| Compound | Space group | measured | Theory | Result |
|---|---|---|---|---|
| Rb2Pb2O3 | R-3m | - | a calculation of effective masses (r2SCAN on HSE06's structure, without spin-orbit coupling) | average hole effective mass (r2SCAN) 0.38 m₀; electron DOS mass 0.80 m₀; m*_e along the lightest axis 0.42 m₀; electron effective mass in the heaviest direction 0.61 m₀; splitting between the lowest and next conduction bands at the conduction band minimum 0.00 eV; hole density-of-states effective mass 0.36 m₀ |
| CsSbO2 | C2/c | - | a calculation of effective masses (r2SCAN on HSE06's structure, without spin-orbit coupling) | average hole effective mass (r2SCAN) 3.14 m₀; electron DOS mass 1.54 m₀; m*_e along the lightest axis 0.78 m₀; electron effective mass in the heaviest direction 1.34 m₀; splitting between the lowest and next conduction bands at the conduction band minimum 0.99 eV; hole density-of-states effective mass 7.99 m₀ |
| Mg2ZnO3 | I4/mmm | - | a calculation of effective masses (r2SCAN on HSE06's structure, without spin-orbit coupling) | average hole effective mass (r2SCAN) 0.88 m₀; electron DOS mass 0.32 m₀; m*_e along the lightest axis 0.32 m₀; electron effective mass in the heaviest direction 0.33 m₀; splitting between the lowest and next conduction bands at the conduction band minimum 4.68 eV; hole density-of-states effective mass 4.20 m₀ |
| zinc phosphorus trisulfide | C2/m | - | r²SCAN | average hole effective mass (r2SCAN) 0.76 m₀; electron DOS mass 0.37 m₀; m*_e along the lightest axis 0.26 m₀; electron effective mass in the heaviest direction 0.84 m₀; splitting between the lowest and next conduction bands at the conduction band minimum 1.15 eV; hole density-of-states effective mass 1.65 m₀ |
| SbAsO4 | P21/m | - | a calculation of effective masses (r2SCAN on HSE06's structure, without spin-orbit coupling) | average hole effective mass (r2SCAN) 1.03 m₀; electron DOS mass 2.73 m₀; m*_e along the lightest axis 0.50 m₀; electron effective mass in the heaviest direction 3.64 m₀; splitting between the lowest and next conduction bands at the conduction band minimum 0.00 eV; hole density-of-states effective mass 2.56 m₀ |
| SrCaSe2S2 | F222 | - | a calculation of effective masses (r2SCAN on HSE06+D3's structure, without spin-orbit coupling) | average hole effective mass (r2SCAN) 0.47 m₀; electron DOS mass 1.26 m₀; m*_e along the lightest axis 0.18 m₀; electron effective mass in the heaviest direction 1.92 m₀; splitting between the lowest and next conduction bands at the conduction band minimum 0.95 eV; hole density-of-states effective mass 0.59 m₀ |
| InAlO2 | P213 | - | a calculation of effective masses (r2SCAN on HSE06's structure, without spin-orbit coupling) | average hole effective mass (r2SCAN) 0.37 m₀; electron DOS mass 4.46 m₀; m*_e along the lightest axis 0.80 m₀; electron effective mass in the heaviest direction 0.80 m₀; splitting between the lowest and next conduction bands at the conduction band minimum 0.24 eV; hole density-of-states effective mass 0.36 m₀ |
| spinel cadmium gallate | - | - | a calculation of effective masses (r2SCAN on HSE06's structure, without spin-orbit coupling) | average hole effective mass (r2SCAN) 1.72 m₀; electron DOS mass 0.24 m₀; m*_e along the lightest axis 0.24 m₀; electron effective mass in the heaviest direction 0.24 m₀; splitting between the lowest and next conduction bands at the conduction band minimum 4.33 eV; hole density-of-states effective mass 12.81 m₀ |
| Li4CaP2 | R-3m | - | a calculation of effective masses (r2SCAN on HSE06's structure, without spin-orbit coupling) | average hole effective mass (r2SCAN) 0.57 m₀; electron DOS mass 1.51 m₀; m*_e along the lightest axis 0.33 m₀; electron effective mass in the heaviest direction 0.60 m₀; splitting between the lowest and next conduction bands at the conduction band minimum 1.20 eV; hole density-of-states effective mass 1.22 m₀ |
| TlAsO3 | P-31m | - | a calculation of effective masses (r2SCAN on HSE06's structure, without spin-orbit coupling) | average hole effective mass (r2SCAN) 1.25 m₀; electron DOS mass 0.41 m₀; m*_e along the lightest axis 0.37 m₀; electron effective mass in the heaviest direction 0.45 m₀; splitting between the lowest and next conduction bands at the conduction band minimum 2.24 eV; hole density-of-states effective mass 1.97 m₀ |
| MgSe | P63/mmc | - | a calculation of effective masses (r2SCAN on HSE06's structure, without spin-orbit coupling) | average hole effective mass (r2SCAN) 0.46 m₀; electron DOS mass 0.39 m₀; m*_e along the lightest axis 0.32 m₀; electron effective mass in the heaviest direction 0.49 m₀; splitting between the lowest and next conduction bands at the conduction band minimum 0.05 eV; hole density-of-states effective mass 0.53 m₀ |
| YZr2TaO8 | P2/c | - | a calculation of effective masses (r2SCAN on HSE06's structure, without spin-orbit coupling) | average hole effective mass (r2SCAN) 1.51 m₀; electron DOS mass 2.17 m₀; m*_e along the lightest axis 1.15 m₀; electron effective mass in the heaviest direction 3.30 m₀; splitting between the lowest and next conduction bands at the conduction band minimum 0.43 eV; hole density-of-states effective mass 2.44 m₀ |
| CsYZnSe3 | Cmcm | - | a calculation of effective masses (r2SCAN on HSE06's structure, without spin-orbit coupling) | average hole effective mass (r2SCAN) 0.75 m₀; electron DOS mass 0.84 m₀; m*_e along the lightest axis 0.30 m₀; electron effective mass in the heaviest direction 2.38 m₀; splitting between the lowest and next conduction bands at the conduction band minimum 0.44 eV; hole density-of-states effective mass 1.33 m₀ |
| Ba2TiO3(TeO3) | R3m | - | a calculation of effective masses (r2SCAN on HSE06's structure, without spin-orbit coupling) | average hole effective mass (r2SCAN) 1.00 m₀; electron DOS mass 1.43 m₀; m*_e along the lightest axis 1.57 m₀; electron effective mass in the heaviest direction 1.75 m₀; splitting between the lowest and next conduction bands at the conduction band minimum 0.26 eV; hole density-of-states effective mass 0.98 m₀ |
| Rb2NaInO3 | Cmme | - | a calculation of effective masses (r2SCAN on HSE06's structure, without spin-orbit coupling) | average hole effective mass (r2SCAN) 4.63 m₀; electron DOS mass 0.35 m₀; m*_e along the lightest axis 0.34 m₀; electron effective mass in the heaviest direction 0.37 m₀; splitting between the lowest and next conduction bands at the conduction band minimum 2.86 eV; hole density-of-states effective mass 6.53 m₀ |
| MgCdTi2O6 | R3 | - | a calculation of effective masses (r2SCAN on HSE06's structure, without spin-orbit coupling) | average hole effective mass (r2SCAN) 1.93 m₀; electron DOS mass 12.07 m₀; m*_e along the lightest axis 3.00 m₀; electron effective mass in the heaviest direction 6.22 m₀; splitting between the lowest and next conduction bands at the conduction band minimum 0.32 eV; hole density-of-states effective mass 2.82 m₀ |
| MgHfN2 | I41/amd | - | a calculation of effective masses (r2SCAN on HSE06's structure, without spin-orbit coupling) | average hole effective mass (r2SCAN) 0.63 m₀; electron DOS mass 0.38 m₀; m*_e along the lightest axis 0.20 m₀; electron effective mass in the heaviest direction 1.38 m₀; splitting between the lowest and next conduction bands at the conduction band minimum 2.43 eV; hole density-of-states effective mass 1.34 m₀ |
| wurtzite zinc oxide | - | hole mass 0.59 m_e (wurtzite, single value), electron mass 0.27 m_e (hexagonal, 300 K) | a calculation of effective masses (r2SCAN on HSE06's structure, without spin-orbit coupling) | average hole effective mass (r2SCAN) 1.89 m₀; electron DOS mass 0.20 m₀; m*_e along the lightest axis 0.20 m₀; electron effective mass in the heaviest direction 0.20 m₀; splitting between the lowest and next conduction bands at the conduction band minimum 4.61 eV; hole density-of-states effective mass 2.98 m₀ |
| Pb2ScSbO6 | R3 | - | a calculation of effective masses (r2SCAN on HSE06's structure, without spin-orbit coupling) | average hole effective mass (r2SCAN) 0.88 m₀; electron DOS mass 3.87 m₀; m*_e along the lightest axis 0.93 m₀; electron effective mass in the heaviest direction 1.00 m₀; splitting between the lowest and next conduction bands at the conduction band minimum 0.77 eV; hole density-of-states effective mass 0.84 m₀ |
| Li4BeP2 | P-4m2 | - | a calculation of effective masses (r2SCAN on HSE06's structure, without spin-orbit coupling) | average hole effective mass (r2SCAN) 0.43 m₀; electron DOS mass 1.01 m₀; m*_e along the lightest axis 0.45 m₀; electron effective mass in the heaviest direction 0.75 m₀; splitting between the lowest and next conduction bands at the conduction band minimum 0.00 eV; hole density-of-states effective mass 1.87 m₀ |
| LiAlSe2 | I-42d | - | a calculation of effective masses (r2SCAN on HSE06's structure, without spin-orbit coupling) | average hole effective mass (r2SCAN) 1.15 m₀; electron DOS mass 0.41 m₀; m*_e along the lightest axis 0.38 m₀; electron effective mass in the heaviest direction 0.49 m₀; splitting between the lowest and next conduction bands at the conduction band minimum 0.18 eV; hole density-of-states effective mass 1.30 m₀ |
| LiLa4CuO8 | Cmmm | - | a calculation of effective masses (r2SCAN on HSE06's structure, without spin-orbit coupling) | average hole effective mass (r2SCAN) 2.15 m₀; electron DOS mass 5.54 m₀; m*_e along the lightest axis 1.96 m₀; splitting between the lowest and next conduction bands at the conduction band minimum 3.37 eV; hole density-of-states effective mass 4.80 m₀; hole effective mass in the lightest direction 0.88 m₀ |
| LiCuO | I4/mmm | - | a calculation of effective masses (r2SCAN on HSE06's structure, without spin-orbit coupling) | average hole effective mass (r2SCAN) 3.85 m₀; electron DOS mass 1.00 m₀; m*_e along the lightest axis 0.61 m₀; electron effective mass in the heaviest direction 0.67 m₀; splitting between the lowest and next conduction bands at the conduction band minimum 1.32 eV; hole density-of-states effective mass 3.39 m₀ |
| K2HgO2 | I4/mmm | - | a calculation of effective masses (r2SCAN on HSE06's structure, without spin-orbit coupling) | average hole effective mass (r2SCAN) 4.91 m₀; electron DOS mass 3.61 m₀; m*_e along the lightest axis 0.71 m₀; electron effective mass in the heaviest direction 13.77 m₀; splitting between the lowest and next conduction bands at the conduction band minimum 1.95 eV; hole density-of-states effective mass 8.89 m₀ |